DFT results

DFT-r2SCAN gives a neutral Nb-on-W antisite (next to 6 Ge and 4 Si) in Nb2W2Ge3Si5 [Pmm2] (24-atom cell) an average outward displacement of the defect's nearest neighbors of 0.020 angstrom and a largest displacement magnitude among host-lattice atoms of 0.029 angstrom. DFT-r2SCAN predicts that the (010) facet of monoclinic InGaAlP₃ (indium gallium aluminum phosphide) [Cc, monoclinic] (t_film = 17.8 Å) has a calculated direct band gap of 1.997 eV. DFT-r2SCAN predicts that Ru substituting for Cr in CrIr3 [Pm-3m] (1 in 8) has an average DOS within approximately ±0.4 eV of the Fermi level of 0.700 states/eV per atom, a spin polarization around the Fermi energy of 30.81 % and a largest atomic spin magnetic moment of 2.497 Bohr magnetons. DFT-PBEsol gives a neutral boron interstitial (Bᵢ) in hexagonal ScV₂B₆ (scandium vanadium boride) [P6/mmm, hexagonal] (vs. pure elements, 27 atoms/cell) an energy of formation of 3.62 eV. HSE06+D3(BJ) gives chlorine substituting for selenium (Cl_Se) (site 4 of 4) in trigonal GaIn₃Se₂Te₂ [P3m1, trigonal] (substituted fraction x = 1/12) a calculated max. energy gap near EF of 0.361 eV and a calculated highest occupied to lowest unoccupied eigenvalue gap of 0.000 eV. DFT-PBEsol predicts that a neutral missing tungsten atom (v_W) in monoclinic intermetallic NbW₂Mo₈ [C2/m, monoclinic] (supercell of 33 atoms) has an average DOS within approximately ±0.4 eV of the Fermi level of 0.611 states/eV per atom. BEEF-vdW predicts that orthorhombic ZrNiSi₂ (zirconium nickel silicide) [Cmcm, orthorhombic] has an average DOS within approximately ±0.2 eV of the Fermi level of 0.203 states/eV per atom. DFT-PBEsol predicts that tetragonal intermetallic Y₂CoAg [P4/mmm, tetragonal] has a B0 of 81 GPa. DFT-r2SCAN predicts that Cu substituting for Mn (12-fold site) in Mn23C6 [Fm-3m] (1 in 23) (remark: doubtful) has an average DOS within approximately ±0.4 eV of the Fermi level of 0.731 states/eV per atom, a spin polarization around the Fermi energy of 18.94 %, a total spin magnetic moment of the cell of 22.05 Bohr magnetons and a largest atomic spin magnetic moment of 3.479 Bohr magnetons. DFT-HSE06 predicts that orthorhombic intermetallic Sr₂Ga₃ [Cmcm, orthorhombic] has a volume per atom of 28.4 Å³ per atom. MS-PBEl predicts that the (110) surface of V2CoPd [P4/mmm] (5.5 Å film) has a vacuum work function of 4.34 eV. DFT-HSE06 predicts that the (010) surface of AgCuAu2Sn2 [Cmme] (19.9 Å film) has a calculated band-gap energy of 0.00 eV. Stillinger-Weber (force field) predicts that monoclinic Hg₃STe₂ [Cm, monoclinic] has a volume per atom of 30.5 Å³ per atom. DFT-PBEsol predicts that the neutral hydrogen interstitial (Hᵢ) in monoclinic Cu₂O₁₀P₂U [C2/m, monoclinic] (supercell of 30 atoms) has a largest displacement magnitude among host-lattice atoms of 0.314 angstrom. DFT-PBEsol predicts that InAl4PSb4 [I-4] has a B0 of 57 GPa. DFT-HSE06 predicts that a neutral missing lead atom (v_Pb) (next to 3 S, 2 Se and 1 Te) in monoclinic Pb₈S₅SeTe₂ [P2/m, monoclinic] (vs. pure elements, 32 atoms/cell) (remark: doubtful: it includes the strain energy of another functional's geometry) has an energy of formation of 2.52 eV. MACE-MPA-0 (machine-learned potential) gives monoclinic BS₂Se₃Y₆ [C2/m, monoclinic] a volume per atom of 22.5 Å³ per atom. rev-vdW-DF2 gives monoclinic Pt₂S₃Se [Pm, monoclinic] an average DOS within approximately ±0.4 eV of the Fermi level of 0.194 states/eV per atom. r2SCAN+D3(BJ) gives a neutral Zn vacancy (site 2 of 7) in Zn7S5SeTe [R3m] (42-atom cell, from the pure elements) (remark: doubtful: it includes the strain energy of another functional's geometry) an energy of formation of 2.97 eV. PET-OMat-S (machine-learned potential) gives ScInAlN3 [C2/c] a volume per atom of 11.1 Å³ per atom. WC gives neutral antisite zirconium on the hafnium sublattice (Zr_Hf) in monoclinic Ca₂HfZrSb₄ (calcium hafnium zirconium antimonide) [P2/m, monoclinic] (vs. pure elements, 32 atoms/cell) (remark: doubtful: it includes the strain energy of another functional's geometry) an energy of formation of -0.33 eV. HSEsol predicts that a 2D slab of hexagonal NiO₂ (nickel(IV) oxide) [P6₃mc, hexagonal] (3 ML) has a CBM depth below vacuum of 6.92 eV. HISS+SOC gives the (010) facet of orthorhombic Rh₂B (rhodium boride) [Pnma, orthorhombic] (t_film = 3.8 Å) an average DOS within approximately ±0.2 eV of the Fermi level of 0.597 states/eV per atom. r2SCAN+D3(BJ) gives the (101̄0) facet of hexagonal TiNbSi (titanium niobium silicide) [P6̄2m, hexagonal] (t_film = 5.9 Å) a vacuum work function of 3.93 eV.